formula & space group & functional & magnetic moment [μB/atom] \\
\hline
NaCl-type NpBi & - & PBE & 2.00 \\
CsBiF4 & P-3m1, No. 164 & r²SCAN+rVV10 & 0.00 \\